optB88-vdW//rev-vdW-DF2 gives MoH2(EtCp)2 adsorbed on Mo(110) precovered with 9.1 H per nm² (in-plane cell area 1.75 nm²) (remark: the same calculation in rev-vdW-DF2 missed its lab check on clean surfaces; an adsorbate's ring lies on the surface, and has nearly left its metal) an adsorption energy (negative if bound) of -4.23 eV.
r2SCAN predicts that the P21/c monoclinic phase of Hf0.5Zr0.5O2 with Ba dopants at 3.12% of cation sites and charge-neutralizing O vacancies at 1.56% of sites (εxx = εyy = 0% referred to the polar phase's (111) plane, this phase's own lowest-energy orientation, one SQS realization, Zr16Hf15BaO63) (remark: not checked against measurements; the monoclinic phase is strongly distorted) has an energy relative to the polar Pca21 film of 50.0 meV per formula unit.
harmonic transition-state theory on RPBE//rev-vdW-DF2 predicts that the elementary step Hf(NH3)Br* → Hf(NH3)* + Br* at the Hf/N-terminated (100) surface of HfN (remark: a lower minimum than the products' lies just after the saddle) has a log10 of the backward rate constant in s⁻¹ (300 °C, per site at unit coverages) of 11.4.
DD-RSH-CAM gives Zn incorporated on the C sublattice (Zn(C)) in Si2CN4 (Aea2) (remark: a charge may not be stable; the carriers may be the host's own) a lowest stable charge of -4 e.
HSE06 gives interstitial N next to interstitial O in diamond cubic Si (Fd-3m) (net spin 0 μB at charge +1 and 1 μB at charge 0) (remark: one charge is never the lowest (negative U); such energies were too low in their lab check) a vertical photoionization energy (electron release from charge 0) of 0.84 eV and a vertical emission energy if radiative (hole capture at charge 0) of 0.30 eV.
r²SCAN+rVV10//rev-vdW-DF2 gives the reaction Cu(hfac)(cod)(g) + 5/2 H2(g) + 4 O2(g) → Cu(s) + cod(g) + 5 CO2(g) + 6 HF(g) (cod: 1,5-cyclooctadiene, hfac: hexafluoroacetylacetonate) (remark: this method missed its lab check, putting depositions too far uphill) an electronic reaction energy of -18.77 eV, a reaction free energy with each gas at 1 bar (200 °C) of -21.84 eV, a reaction free energy with each gas at 1 bar (300 °C) of -22.53 eV and a reaction free energy with each gas at 1 bar (400 °C) of -23.22 eV.
PBEsol on rescaled r²SCAN geometries predicts that an extra F atom in amorphous TaC (mean over cells, without zero-point energy) (remark: not checked against measurements; a site's energy may be too low, if the glass itself settled; a most stable site has a host atom moved to another place, and a lower one may have been missed; an unconverged hop may be higher; leaves out a cell with no converged saddle; for H in metallic glasses such barriers are mostly above the measured ones; a learned potential made the glass) has an activation energy of diffusion of 3.38 eV.
RPBE//r²SCAN+rVV10 predicts that the etch step (*Ge)GeH2F → *GeH + GeHF(g) (GeHF leaving) on (111) surface of germanium with every outermost atom terminated by a single hydrogen atom (simulation cell of 1.25 nm²) (remark: r2SCAN+rVV10 missed its lab check on desorption) has a reaction energy (to the separated products) of 1.11 eV.
r²SCAN+rVV10 gives the band of the O-H stretch of weakly hydrogen-bonded OH bonded to Si (the higher in wavenumber of 2 such; 2 modes per cell) at the reacting site before the step O-H* + SiMe3(OEt) → O-SiMe2(OEt)* + CH4 on α-cristobalite SiO2(101) with 4.9 single silanols per nm² (1.6 nm² cell) (remark: not checked against measurements) an infrared intensity (per cell, field normal to the surface) of 7.8 km/mol.
binary-encounter-Bethe (BEB) theory on G0W0 levels//ωB97X-D3(BJ) gives gaseous B(SiMe3)Cl2 (name: dichloro(trimethylsilyl)borane) (remark: this method missed its lab check) a peak total electron-impact ionization cross section of 21.7 Å².
HSE06 gives Ga incorporated on the Al sublattice next to Cu at an interstitial site (Ga(Al)–Cu(i)) in α-Al2O3 (R-3c) (charge +3, spin 1, about C1 symmetry, nucleus: O with 4 Al at 1.91 to 2.12 Å and 1 Cu at 1.92 Å, 1.92 Å from the atom with the most spin, the lower in isotropic coupling's size of 2 such) an isotropic ¹⁷O hyperfine coupling a of -18.6 MHz, an axial ¹⁷O hyperfine coupling b (A∥ = a + 2b) of -14.7 MHz, a quadrupole coupling eQVzz/h of ¹⁷O of -3.38 MHz, a field-gradient asymmetry η of 0.86, a net spin on the atom (in its Voronoi cell) of 0.154 electrons and a net s spin on the atom (in its PAW sphere) of 0.006 electrons.
HSE06 on r²SCAN geometries gives an O atom (of a hydroxyl; neighbours Ga at 1.94 Å (which has 5 O), Ga at 2.03 Å (6 O), Zn at 2.10 Å (4 O); H at 0.973 Å; 0.97 Å from the defect) at interstitial H (charge +1; as a hydroxyl; nearest metals Ga at 2.5 Å, Zn at 2.6 Å, Zn at 2.7 Å, Ga at 2.8 Å and Zn at 3.0 Å) in amorphous Ga-Zn oxide (Ga:Zn = 1:2) (remark: such values missed their lab check; a learned potential made the glass; includes a lasting rearrangement of the glass) a quadrupole coupling C_Q of ¹⁷O of -6.93 MHz and a field-gradient asymmetry η of 0.45.
harmonic transition-state theory on r²SCAN+rVV10//rev-vdW-DF2 predicts that the reaction Nb(CH3)3Cl2* → Nb(CH2)(CH3)2Cl2* + H* on Si-terminated NbSi2(10-12) precovered with 3.3 N(CH3)2 per nm² (in-plane cell area 1.53 nm²) (remark: the same calculation in rev-vdW-DF2 missed its lab check on clean surfaces' barriers; the layer rearranges into a higher form than its reference, and a lower one may exist; the search may have missed a lower arrangement of the layer; may be too fast, as any rise to the separated fragments isn't counted) has a log10 of the forward rate constant in s⁻¹ (200 °C) of 8.9, a log10 of the forward rate constant in s⁻¹ (300 °C) of 9.7, a log10 of the forward rate constant in s⁻¹ (400 °C) of 10.2 and a log10 of the reaction probability per collision from the gas (300 °C, if the layer doesn't block it) of -4.5.
transition-state theory on rev-vdW-DF2//r²SCAN+rVV10 gives the ligand transfer F* + Sn(CH3)4 → CH3* + SnF(CH3)3, which hands CH3 to a top Hf atom (originally bonded to 6 F) on (100) HfF4 (surface area of 1.52 nm² per cell) (remark: r2SCAN+rVV10 missed its lab check on barriers; the products lie above the transition state) a log10 of the rate constant of crossing the barrier in s⁻¹ (from the adsorbed state, 150 °C) of 5.5, a log10 of the rate constant of crossing the barrier in s⁻¹ (from the adsorbed state, 250 °C) of 6.6 and a log10 of the rate constant of crossing the barrier in s⁻¹ (from the adsorbed state, 350 °C) of 7.4.
r²SCAN on HSE06 geometries gives Y on Zr's site next to interstitial H in monoclinic ZrO2 (P21/c) (charge +1, spin 1/2, about C1 symmetry, nucleus: Y with 7 O at 2.16 to 2.47 Å, part of the defect, 2.47 Å from the atom with the most spin) (remark: a lower, rearranged state exists; the isotropic part lacks core polarization) an isotropic ⁸⁹Y hyperfine coupling a of -0.12 MHz and an axial ⁸⁹Y hyperfine coupling b (A∥ = a + 2b) of -2.04 MHz.
rev-vdW-DF2 predicts that substitutional Sn on the W site with an adjacent H adatom in freestanding single-layer 2H-WS2 (remark: the same atoms are lower as another defect; not checked against measurements) has a binding energy (positive if they attract) (between neutral defects) of 1.69 eV.
G0W0@ωB97X-D3(BJ)//ωB97X-D3(BJ) predicts that gaseous MoMeF4 (name: tetrafluoro(methyl)molybdenum) (remark: not checked against measurements) has a binding energy of occupied level 1 (counted from the highest, with levels of like energy grouped) of 9.8 eV, a binding energy of occupied level 2 (counted from the highest, with levels of like energy grouped) of 12.4 eV, a binding energy of occupied level 3 (counted from the highest, with levels of like energy grouped) of 14.3 eV, a binding energy of occupied level 4 (counted from the highest, with levels of like energy grouped) of 14.4 eV, a binding energy of occupied level 5 (counted from the highest, with levels of like energy grouped) of 14.4 eV and a binding energy of occupied level 6 (counted from the highest, with levels of like energy grouped) of 14.7 eV.
r²SCAN + harmonic transition-state theory predicts that a Si dangling bond (backed by two Si and one O) near the interface of La-doped HfO2/SiO2 on Si(001) (0.5 Å into the Si from interface 1, the upper (001) face of Si against SiO2, total charge +1, reaction: Si-H → bare Si + H in a nearby bond) (remark: one path at one site in one model; only H's modes are counted; no tunnelling; the same calculation in HSE06 missed its lab check) has a kinetic isotope effect on the reverse rate, hydrogen over deuterium (at 125 °C) of 1.8 and a kinetic isotope effect on the reverse rate, hydrogen over deuterium (at 400 °C) of 1.6.
optB88-vdW//rev-vdW-DF2 gives the reaction Si3H8* → SiH3SiH2SiH2* + H* on Si-terminated tetragonal WSi2(112) precovered with 8.0 Cl per nm² (1.24 nm² cell) (remark: the same calculation in rev-vdW-DF2 missed its lab check on clean surfaces' barriers; the layer has a lower arrangement that the search missed; the surface itself rearranges; counts from the reactant's rearranged layer; the top may be too high, as its layer is in a higher form than the reactant's; may include a further rebuilding of the surface; any barrier to entering the layer is left out) an energy of the transition state relative to the gas-phase reactant of 0.31 eV.
r2SCAN gives an O atom (bonded to 1 In and 3 Zn; 3.78 Å from the defect) at an O vacancy holding one H (charge -1; as H on metal; the missing O was bonded to 1 In and 3 Zn; nearest metals Zn at 1.7 Å, Zn at 1.9 Å, In at 2.1 Å, Zn at 2.6 Å and Zn at 2.9 Å) in amorphous indium zinc oxide with an atomic In:Zn ratio of 1:5 (remark: such values missed their lab check; a learned potential made the glass; it may ionize in a larger cell; metals trap two of the electrons, and in HSE06 such forms are almost never as stable as charge +1) a quadrupole coupling C_Q of ¹⁷O of 1.78 MHz and a field-gradient asymmetry η of 0.69.
rev-vdW-DF2 predicts that the reaction AlI3* → AlI2* + I* on Al-terminated Al3Ti(110) precovered with 17.9 Ti per nm² (1.4 nm² cell) (remark: this method missed its lab check on clean surfaces' barriers; the surface itself rearranges; the program warned about an electronic state; an adsorbate has partly split; it may split as it lands; the saddle is mainly another motion than the bond's breaking; further bonds break past the saddle) has an activation barrier from the adsorbed reactant of 0.03 eV.
HSE06 predicts that Cd incorporated on the Ga sublattice next to Zn incorporated on the Ga sublattice (Cd(Ga)–Zn(Ga)) in cubic GaP (ground-state structure at each charge state q) (remark: not checked against measurements) has a transition level above the valence band top at a hydrostatic volume change of -1.5% (0/-1) of 0.066 eV, a transition level above the valence band top at a hydrostatic volume change of +1.5% (0/-1) of 0.058 eV, a transition level above the valence band top at -2% biaxial strain in the (001) plane in the most favourable orientation (0/-1) of 0.057 eV, a transition level above the valence band top at -1% strain under uniaxial stress along [110] in the most favourable orientation (0/-1) of 0.054 eV and a transition level above the valence band top at +1% strain under uniaxial stress along [110] in the most favourable orientation (0/-1) of 0.047 eV.
LDA gives 1L AlInTe3 (α-In2Se3 prototype, bottom→top Te-Al-Te-In-Te) (geometry optimized from a polar guess, CN 4 metal at the bottom and CN 6 metal at the top) (remark: not checked against measurements; another form is lower than the polar one) a lattice constant of 4.174 Å, a thickness between its outer atomic planes of 7.02 Å, a height of the middle anion above the metals' mean of 0.358 Å, an out-of-plane 2D polarization (positive upward) of -9.07 pC/m and an electrostatic potential step (vacuum above minus below) of -1.025 V.
r²SCAN on r²SCAN+rVV10 geometries predicts that intact adsorbed W(NtBu)2(NMe2)2 on clean MgO(100) slab (areal coverage of 0.57 per square nanometer) has a shift of the vacuum level by the adsorbate (relative to the adsorbate-free surface) of -0.21 eV.
PBEsol on HSE06 geometries predicts that Cu on La's site in hexagonal La2O3 (P-3m1) (charge +2, spin 1, about C1 symmetry, nucleus: Cu with 4 O at 1.84 to 1.88 Å and 2 La at 3.21 to 3.22 Å, part of the defect, 3.66 Å from the atom with the most spin) (remark: a lower, rearranged state exists) has a net spin on the atom (in its Voronoi cell) of 0.017 electrons.
r2SCAN predicts that C on the N sublattice in amorphous HfO2/amorphous SiO2 between TiN(001) electrodes with 1.7 excess O per square nanometre (in the electrode's outer plane at interface 1 (with the amorphous HfO2), at a site bonded to 5 Ti, 8.6×10¹³ per cm²) (remark: one site in one model; not checked against measurements) has a formation energy at the electrode's Fermi level (against graphite and N2 molecules) of 2.23 eV.
LAK on r²SCAN geometries predicts that an O atom (bonded to 1 In and 2 Ga; 3.80 Å from the defect) at an O vacancy holding one H (charge +1; as H on metal; the missing O was bonded to 1 In and 2 Ga; nearest metals Ga at 1.6 Å, In at 2.1 Å, Ga at 2.1 Å, In at 3.5 Å and Ga at 3.7 Å) in amorphous indium gallium oxide with an atomic In:Ga ratio of 1:1 (remark: such values missed their lab check; a learned potential made the glass) has a quadrupole coupling C_Q of ¹⁷O of 4.09 MHz.
r²SCAN+rVV10//rev-vdW-DF2 gives SiH4* + F* → SiH3* + HF* over Si/Ti-terminated C54-TiSi2(131), axes labelled so that a < b < c (remark: the same calculation in rev-vdW-DF2 missed its lab check; a lower path, on which other bonds change too, may exist) an activation barrier from the separately adsorbed reactants of 1.93 eV.
HSE06 predicts that the O interstitial at the SiO2/Si0.5Ge0.5(001) interface (Si0.5Ge0.5 strained to Si) (0.8 Å into the Si0.5Ge0.5 from interface 2, 2 Si neighbours at charge 0, 2 Si at charge -2) (remark: one site in one model; one charge is only metastable; the defect moves or rebonds away from this site; not converged with the cell's size; its depth differs with its charge; this method missed its lab check; includes rebonding) has a vertical level above valence band of Si0.5Ge0.5 (charge -1 to 0) of 0.05 eV, a relaxation energy after the vertical transition (charge -1 to 0) of 3.02 eV and a mass-weighted displacement ΔQ between the charge states (0/-1) of 13.6 amu^½ Å.
r²SCAN-D4/SMD//B3LYP-D4 predicts that the aqueous oxidation of the Ge-Ge bond of GeH(GeH3)(OH)-GeH3 (a cluster model of germanium) by H2SO5 (3 further explicit waters, etchant at 1 mol/L, its parts already together, multistep oxidation) (remark: this method missed its lab check; in ωB97M-V/SMD it lies below a neighboring minimum, so is no barrier from that side) has a Gibbs energy of the second transition state relative to the separated reactants (H transfer, 25 °C) of 13.5 kJ/mol.
r²SCAN+rVV10//rev-vdW-DF2 predicts that c-[CH(O)CHCH2CH2CHCH]* + O* → c-[CH(O)CHCHCH2CHCH]* + OH* on Ir(100) (remark: not checked against measurements) has a reaction energy (each species adsorbed separately) of -0.70 eV.
r²SCAN+rVV10 predicts that ZnO in the NaCl (B1) structure with 2.08% cerium on the metal sites and compensating metal vacancies on 2.08% of them (zero pressure, one Zn46CeO48 SQS) has an effective coordination number of Zn of 5.9, a mean bond length of Zn of 2.126 Å, an effective coordination number of Ce of 5.9, a mean bond length of Ce of 2.225 Å, an effective coordination number of O of 5.8 and a mean bond length of O of 2.129 Å.